Computed values

At the r2SCAN+rVV10, for the best-conducting or the mean polarisation level, CsCu2S2 [I4/mmm] shows a first plasmon energy Ep (best-conducting or mean polarisation) of 1.29 eV.